Within DFT (r2SCAN), FeB-type NiY is found to have a compression modulus of 82 GPa.
AlFe4Hf3 (P4/mmm) was studied in DFT (r2SCAN), where its compression modulus equals 152 GPa.
HfBaSe3 (P-1) was studied in r2SCAN+rVV10, where its compression modulus equals 39 GPa.
In2Ba3Si2 (Immm) was studied in DFT (r2SCAN), where its compression modulus equals 36 GPa.
Within DFT (r2SCAN), Hf2TiPd4As4 (Pm) is found to have a compression modulus of 138 GPa.
Within DFT (r2SCAN), Al2Y5As (I4/mcm) is found to have a compression modulus of 57 GPa.
PdSb3 (Im-3) was studied in r2SCAN+rVV10, where its compression modulus equals 80 GPa.
MnK2PO3F4 (P2_1/c) was studied in r2SCAN+U, where its compression modulus equals 32 GPa.
Within DFT (r2SCAN), Zr2GeSiSe2 (P-4m2) is found to have a compression modulus of 106 GPa.
Within r2SCAN+rVV10, Zn2AlTe4 (P-42m) is found to have a compression modulus of 38 GPa.
SnCoF6 (R-3) was studied in r2SCAN+U, where its compression modulus equals 25 GPa.
Re2Lu (P6_3/mmc) was studied in DFT (r2SCAN), where its compression modulus equals 228 GPa.
Ga3IrLa2 (Cm) was studied in DFT (r2SCAN), where its compression modulus equals 76 GPa.
Within r2SCAN+U, SnMnTeO6 (P321) is found to have a compression modulus of 152 GPa.
Within DFT (r2SCAN), SnLa3O6 (R-3) is found to have a compression modulus of 116 GPa.
VCsOCl4 (C2) was studied in r2SCAN+rVV10, where its compression modulus equals 14 GPa.